First-principles data

r2SCAN+rVV10 gives Gd₆NiTe₂ (P6̄2m) an occupation n_5s per Te atom of 1.6, a Te 5s-band center vs. EF (occupied states) of -12.70 eV, an occupation n_5p per Te atom of 4.3 and a Te 5p-band center vs. EF (occupied states) of -4.51 eV. r2SCAN shifted to the HSE06 gap gives MgTiTeO₆ (P3̄1c) a zero-frequency electronic refractive index of 2.01, a high-frequency dielectric constant of 4.02, an index of refraction at 589 nm of 2.06, a long-wavelength birefringence of 0.164, a birefringence at 589 nm of 0.179 and a V-number of 28. r2SCAN+U predicts that CuFe₂O₂(PO₄)₂ (P2₁/c) has an average atomic basin volume of copper from Bader analysis of 9.1 Å3, an average atomic basin volume of iron from Bader analysis of 7.4 Å3, an average atomic basin volume of phosphorus from Bader analysis of 2.8 Å3 and an average atomic basin volume of oxygen from Bader analysis of 14.0 Å3. r2SCAN predicts that LaPd6Zn (P4/mmm) has a plasma frequency of 3.35 eV, a Fermi-surface rms average of vF of 3.21 ×10⁵ m/s, a λ × ρ0 of 16.0 ×10⁻¹⁶ Ω m², a ħω_p,min of 3.33 eV, a max. plasma freq. of 3.39 eV and a product of resistivity and electron mean free path along the most favourable axis of 14.7 ×10⁻¹⁶ Ω m². r2SCAN+rVV10 predicts that Y2O2IBr (P4mm) has an electron effective mass for density of states calculations of 4.0 m_e, an effective density of states in the conduction band at 300 K of 2e+20 per cm³, a CB1–CB2 separation of 0.19 eV, a valence-band hole effective mass of 0.78 m_e, a valence band DOS mass of 4.5 m_e and a NV (300 K) of 2.4e+20 per cm³. r2SCAN predicts that Ca₂Cu₃Al (P6₃/mmc) has a shortest Cu–Al distance of 2.62 Å and a shortest Ca–Cu distance of 3.04 Å. r2SCAN gives ScRh₆Ge₄ (P6̄m2) a worst-axis ρ0λ of 26.7 ×10⁻¹⁶ Ω m². r2SCAN+U predicts that Fe₇(P₆TeO₂₄)(PO₄)₆ (P1) has an occupation n_3d per Fe atom of 5.6, a barycentre of the filled part of the Fe 3d band referenced to the valence band edge Ev of -5.68 eV, an occupation n_3p per P atom of 1.0, a barycentre of the filled part of the P 3p band referenced to the valence band edge Ev of -4.96 eV, an occupation n_5s per Te atom of 0.7 and a barycentre of the filled part of the Te 5s band referenced to the valence band edge Ev of -12.07 eV.